{"compound": "scandium-doped HfO₂ in the polar Pca2_1 phase, Sc on 6.25% of cation sites with compensating V_O on 1.56% of O sites", "system": "one Hf₃₀Sc₂O₆₃ quasi-random supercell as a single-domain (001) film, equibiaxial strain of -1%, Voigt axes set with 1 on the long axis and 3 on the polarization vector counted from the fluorite structure", "method": "DFT-LDA", "remark": "not checked against measurements", "piezoelectric constant d33,f of a clamped film (along its normal) [pm/V]": -2.54}
{"compound": "amorphous Ga-Zn-O with Ga:Zn = 1:5", "system": "Zn atom (bonded to 4 O; 3.30 Å from the defect) at an O vacancy holding one H (charge -1; as H on metal; the missing O was bonded to 2 Ga and 1 Zn; nearest metals Ga at 1.7 Å, Zn at 1.8 Å, Ga at 2.5 Å, Zn at 3.1 Å and Zn at 3.3 Å)", "method": "r2SCAN meta-GGA", "remark": "such values missed their lab check; a learned potential made the glass; metals trap two of the electrons, and in HSE06 such forms are almost never as stable as charge +1", "quadrupole coupling C_Q of ⁶⁷Zn [MHz]": -9.8, "field-gradient asymmetry η": 0.42}
{"compound": "fluorinated beta-Ga₂O₃(010), 11.6 F/nm²", "system": "reaction Ga* + pyridine(g) → Ga(py)* (py = pyridine) at a top Ga atom (originally bonded to 3 F and 2 O), 1.37 nm² surface cell", "method": "RPBE//r²SCAN+rVV10", "remark": "not checked against measurements; the surface is metastable, as it has a lower form", "reaction energy of the ligand's uptake [eV]": -1.05}
{"compound": "rutile-phase TiO₂", "system": "(110) film at +1% biaxial strain, space group Imma, the ideal rutile cell's axes a ≤ b", "method": "DFT (PBEsol)", "remark": "the same calculation in PBEsol on the r2SCAN+rVV10 structure missed its lab check", "optical permittivity along a": 7.13, "optical permittivity along b": 7.13, "optical permittivity along c": 8.68}
{"compound": "gaseous IrCp(CO)(py)⁻", "system": "doublet, anion of: carbonyl(cyclopentadienyl)(pyridine)iridium", "method": "ωB97X-D3(BJ)", "zero-point energy [eV]": 4.884}
{"compound": "InGaZnO4", "space_group": "P2/m", "system": "Pt on Ga's site, with its cations ordered, net spin 1 μB at charge 0 and 0 μB at charge -1", "method": "HSE06 hybrid DFT", "remark": "from an extrapolated curve; such barriers missed their lab check, and real ones can be far lower", "classical capture barrier from the configuration-coordinate curves (hole capture at charge -1) [eV]": 0.31}
{"compound": "amorphous In2O3", "system": "O atom (bonded to 4 In; 2.94 Å from the defect) at interstitial H (charge -1; as H on metal; nearest metals In at 1.9 Å, In at 1.9 Å, In at 2.7 Å, In at 2.7 Å and In at 3.4 Å)", "method": "LAK on r²SCAN geometries", "remark": "such values missed their lab check; a learned potential made the glass; usually not the lowest form at this charge; includes a lasting rearrangement of the glass; the sign means little, as η is near 1", "quadrupole coupling C_Q of ¹⁷O [MHz]": -1.53}
{"compound": "pair of neutral F and Rh atoms in vacuum", "system": "lowest-energy electronic solution found, head-on encounter, energy as ECM", "method": "scalar-relativistic LDA", "remark": "not checked against measurements", "distance of closest approach (at 1 eV) [Å]": 1.378, "distance of closest approach (at 3 eV) [Å]": 1.335, "distance of closest approach (at 10 eV) [Å]": 1.231, "distance of closest approach (at 30 eV) [Å]": 1.077, "distance of closest approach (at 100 eV) [Å]": 0.858, "distance of closest approach (at 300 eV) [Å]": 0.659}
{"compound": "titanium disilicide (TiSi₂)", "space_group": "No. 63", "system": "Ti–Si vacancy pair", "method": "r2SCAN meta-GGA", "remark": "this method missed its lab check on diffusion in compounds; a lower path may exist", "migration barrier (along a) [eV]": 2.20, "activation energy of diffusion, formation plus migration (along a, stoichiometric crystal at 300 °C) [eV]": 4.18, "migration barrier (along b) [eV]": 3.13, "activation energy of diffusion, formation plus migration (along b, stoichiometric crystal at 300 °C) [eV]": 5.12, "migration barrier (along c) [eV]": 2.23, "activation energy of diffusion, formation plus migration (along c, stoichiometric crystal at 300 °C) [eV]": 4.22}
{"compound": "clean monoclinic ZrO₂(1̄11) surface", "system": "C atom (in C2H6N; bonded to 3 H and N; 1.3 Å above the adsorbate-free surface's top heavy atom) of the adsorbed product of the step SiMe3(NMe2) → SiMe3* + NMe2*, adsorbed at a surface density of 0.75 × 10¹⁴ per cm²", "method": "PBEsol ΔSCF on r²SCAN+rVV10 geometries", "remark": "its lab check passed, but had no case like this; the product may have lower forms", "core-level C 1s binding energy (from the vacuum level of the adsorbate-free surface, calibrated to one measured line) [eV]": 290.65}
{"compound": "reaction Rh(Me-amd)(CO)2(g) + 2 (CH3)2NNH2(g) → Rh(s) + 2 CH3NCH2(g) + 4 HCN(g) + 2 CO(g) + 11/2 H2(g)", "system": "Me-amd: N,N'-dimethylacetamidinate", "method": "ωB97M(2) with measured sublimation enthalpies", "remark": "the same calculation in ωB97M-V missed its lab check", "reaction enthalpy at 298 K [eV]": 5.97}
{"compound": "pair of neutral Rb and Rh atoms in vacuum", "system": "lowest state found, E(AB) − E(A) − E(B)", "method": "scalar-relativistic Hartree-Fock", "remark": "not checked against measurements", "interaction energy (0.7 Å apart) [eV]": 823.1, "interaction energy (0.8 Å apart) [eV]": 509.8, "interaction energy (0.9 Å apart) [eV]": 313.5, "interaction energy (1 Å apart) [eV]": 193.1, "interaction energy (1.1 Å apart) [eV]": 121.0, "interaction energy (1.2 Å apart) [eV]": 77.23}
{"compound": "Al(NMe2)3 adsorbed on amorphous HfO2 with 6.7 OH per nm²", "system": "non-dissociative adsorption, θ = 0.84 nm⁻²", "method": "r²SCAN+rVV10", "remark": "one small patch, and a learned potential made the glass; at best metastable, as a reacted form is lower in r2SCAN+rVV10", "net Bader charge on the adsorbate [e]": 0.17, "vacuum level shift on adsorption [eV]": -0.17}
{"compound": "gas-phase dissociative ionization e⁻ + Si(NH2)(OMe)3 → Si(OMe)3⁺ + NH2 + 2 e⁻", "method": "ωB97M-V//ωB97X-D3(BJ)", "remark": "not checked against measurements", "thermochemical threshold energy at 0 K [eV]": 10.97}
{"compound": "Si (Fd-3m) with Bi on 0.781% of the Si sites (3.9×10²⁰ cm⁻³)", "system": "periodic array of neutral dopants, at the undoped r2SCAN lattice", "method": "r2SCAN meta-GGA", "remark": "not checked against measurements", "calculated change in the band gap from the dopants' lattice strain alone [eV]": 0.009}
{"compound": "Mo₄P₃", "space_group": "No. 62", "method": "optB88-vdW//rev-vdW-DF2", "remark": "not checked against measurements", "formation energy (from solid Mo and black phosphorus) [eV per atom]": -0.52}
{"compound": "bare Ru(0001) slab", "system": "F atom (bonded to Mo, and to Ru of the surface; F-Mo 1.98 Å, F-surface Ru 2.15 Å; one of 3 alike) of intact adsorbed MoF6, adsorbed at a surface density of 0.99 × 10¹⁴ per cm²", "method": "r²SCAN ΔSCF on r²SCAN+rVV10 geometries", "remark": "its lab check passed, but had no case like this; at best metastable, as a reacted form is lower", "core-level F 1s binding energy (from the Fermi level, calibrated to one measured line) [eV]": 683.95}
{"compound": "polar orthorhombic (space group No. 29) Hf₀.₅Zr₀.₅O₂ co-substituted with Al (12.5% of cation sites) and Si (6.25% of cation sites) plus compensating O-site vacancies (3.12% of O sites)", "system": "σ = 0, single SQS configuration, Hf₁₃Zr₁₃Al₄Si₂O₆₂", "method": "HSE06 hybrid DFT", "remark": "not checked against measurements; the polar phase is strongly distorted", "lattice constant a [Å]": 5.257, "lattice constant b [Å]": 4.980, "lattice constant c [Å]": 5.028}
{"compound": "gaseous TaH2Cl⁻", "system": "quartet, anion of: chlorodihydridotantalum", "method": "B2GP-PLYP-D3(BJ)//ωB97X-D3(BJ)", "remark": "a ground state's spin is unsure", "electronic energy of the doublet relative to the quartet [eV]": 0.11}
{"compound": "the aqueous cleavage of the Si-O bond of Si(NH2)2(OH)-OSiH3 (a cluster model of silicon oxynitride) by water (helped by H3PO4)", "system": "3 further explicit waters, etchant at 1 mol/L, associative path", "method": "ωB97M-V/SMD//B3LYP-D4", "remark": "this method missed its lab check; the vibrations don't confirm a saddle", "electronic energy of the first transition state relative to the separated reactants (Si-O forms and H transfer) [kJ/mol]": -71.3}
{"compound": "an O vacancy in amorphous In-Ga-Zn oxide (In:Ga:Zn = 1:1:4)", "system": "mean over samples, Fermi level at the conduction band minimum, against ½O2", "method": "HISS", "remark": "a learned potential made the glass; not checked against measurements", "formation energy at the most stable site (charge +2) [eV]": 3.04, "formation energy at the most stable site (charge 0) [eV]": 2.86}
{"compound": "the aqueous cleavage of the Si-O bond of SiF3-OSiH3 (a cluster model of SiO2) by NH2O⁻", "system": "3 further explicit waters, etchant at 1 mol/L, associative path", "method": "ωB97M-V/SMD//B3LYP-D4", "remark": "this method missed its lab check", "Gibbs energy of the fourth transition state relative to the separated reactants (Si-O forms, 25 °C) [kJ/mol]": -49.6, "Gibbs energy of the fourth intermediate relative to the separated reactants (adduct, 25 °C) [kJ/mol]": -78.6, "Gibbs energy of the fifth transition state relative to the separated reactants (Si-O breaks and H transfer, 25 °C) [kJ/mol]": -31.7, "Gibbs energy of the product complex relative to the separated reactants (25 °C) [kJ/mol]": -68.2}
{"compound": "reaction Ir(CH2CHCHCH2)(Cp)* + O* → Ir(Cp)* + CH2CHCHCH2O* on Ir(211)", "method": "r²SCAN+rVV10//rev-vdW-DF2", "remark": "the same calculation in rev-vdW-DF2 missed its lab check; the barrier may be far too high, as the path may not begin at the reactant's lowest pose; only an estimate, as no saddle converged", "activation barrier from the separately adsorbed reactants [eV]": 2.41}
{"compound": "Ni₅Al₃", "space_group": "No. 65", "system": "N substituting for Ni in an off-center position, Wyckoff 4h Ni site, lattice parameter a smaller than b", "method": "r²SCAN + defect scattering theory", "remark": "not checked against measurements", "residual resistivity in the dilute limit (averaged over directions) [μΩ cm per at.%]": 37.0, "residual resistivity in the dilute limit (along a) [μΩ cm per at.%]": 28.8, "residual resistivity in the dilute limit (along b) [μΩ cm per at.%]": 52.3, "residual resistivity in the dilute limit (along c) [μΩ cm per at.%]": 29.8}